First-principles data

3C-carborundum (#216), complex of a substitutional B impurity at the C site and a C vacancy defect (B$_\text{C}$–Vac$_\text{C}$), 3C polytype, charge 0, spin 1/2, about Cs symmetry, nucleus: C with 4 Si at 1.86 to 1.89 Å, 3.72 Å from the atom with the most spin, mean of 2 alike / r2SCAN on HSE06 geometries / Voronoi atomic spin population ρ: 0.027 electrons